First-principles data

| crystal | space group | theory | result |
|---|---|---|---|
| RbCaBiCl6 | P-31c | r2SCAN+rVV10 | hole mass (in the ab plane) 15 m_e; hole mass (along c) 32 m_e |
| triclinic AmS₂O₉ | No. 2 | r2SCAN | hole mass (at 5° from [1−11]) 6.3 m_e; hole mass (at 22° from b) 24 m_e |
| monoclinic TlAuCl₂F₂ | No. 15 | r2SCAN+rVV10 | hole mass (at 5° from [10−1]) 0.93 m_e; hole mass (along b) 1.7 m_e; hole mass (at 17° from [101]) 3.8 m_e |
| orthorhombic TlGaSb₂O₈ | No. 65 | r2SCAN | hole mass (along a) 1.2 m_e; hole mass (along c) 2.7 m_e; hole mass (along b) 3.0 m_e |
| rhombohedral CoSi₆₄ | No. 166 | r2SCAN | hole mass (in the ab plane) 0.40 m_e; hole mass (along c) 2.5 m_e |
| monoclinic Rb₄(O₂)Br₃ | No. 15 | r2SCAN+rVV10 | hole mass (along b) 41 m_e; hole mass (at 2° from c) 41 m_e |
| monoclinic Sr(VO)₂(PO₄)₂·4H₂O | No. 9 | r2SCAN+U | hole mass (along b) 3.3 m_e; hole mass (along a) 3.4 m_e |
| Na3MoO3F3 | R3 | r2SCAN | hole mass (in the ab plane) 9.7 m_e |
| monoclinic C₇H₆CuIN₄ | No. 5 | r2SCAN+rVV10 | hole mass (along c) 5.4 m_e; hole mass (along b) 9.9 m_e |
| K5SiO4(OH) | C2/m | r2SCAN | hole mass (at 25° from the normal to the bc plane) 8.2 m_e; hole mass (along [10−1]) 17 m_e; hole mass (along b) 25 m_e |
| triclinic AgHBr₃ | No. 2 | r2SCAN+rVV10 | hole mass (at 4° from b) 0.70 m_e; hole mass (at 11° from a) 6.0 m_e; hole mass (at 10° from the normal to the ab plane) 32 m_e |
| KTaCl6 | C2/c | r2SCAN+rVV10 | hole mass (normal to the bc plane) 3.5 m_e; hole mass (along c) 6.8 m_e; hole mass (along b) 7.9 m_e |